Simulation summary

Crystal  Symmetry  Case  Method  Remark  Result
Na₂UO₃(010) slab  C2/m  film thickness 15.3 Å  DFT (r2SCAN)  -  net magnetization 0.33 μB/atom
Mg₃Hf₂TaN₆  C2/m  -  PET-MAD-S 1.6 (machine-learned potential)  without LO-TO splitting  highest phonon wavenumber at q = 0 (without LO–TO splitting) 661 cm^-1
Ti2NbTa2C5  R-3m  Hf substituting for Ti, 1 in 8  HSEsol  -  DOS within ~0.4 eV of EF 0.234 states/eV per atom
Hf₆In₂S  Fm3̄m  zinc atom occupying an indium lattice site (Zn_In), on 1 of 8 sublattice sites  AM05  doubtful: it includes the strain energy of another functional's geometry  substitution energy E_sub 0.99 eV